First-principles data

orthorhombic intermetallic Co10Ni3Pt3 [Imm2]; N12 (remark: doubtful: it includes the strain energy of another functional's geometry); energy of mixing ΔE_mix (reference states: Co5Pt3 and Co5Ni3, both in space group Cmmm): -0.263 meV atom⁻¹